crystal  space group  functional  remark  enthalpy of mixing ΔH_mix from the P21/m end members LiBiS and LiBiSe [meV per atom]
Bi2Li2SeS  Pm, #6  LAK  doubtful: it includes the strain energy of another functional's geometry  2.725